| Compound | Case | Functional | Remark | Hf 4f7/2 binding energy shift relative to the substrate peak [eV] | Hf 4f7/2 CLS in the initial-state approximation, relative to the substrate peak [eV] | Core-hole screening contribution to the Hf 4f7/2 BE shift relative to the substrate signal [eV] |
|---|---|---|---|---|---|---|
| bare m-HfO2(001) surface | surface Hf atom (bonded to 5 O and H, and to Si of the adsorbate; 0.9 Å below the adsorbate-free surface's top heavy atom) beside intact adsorbed SiHMe3, θ = 0.95 nm⁻² | r²SCAN ΔSCF on r²SCAN+rVV10 geometries | its lab check passed, but had no case like this; the surface is metastable, as it has a lower form; at best metastable, as a reacted form is lower; less sure for a transition metal in a compound | 0.00 | -0.07 | 0.07 |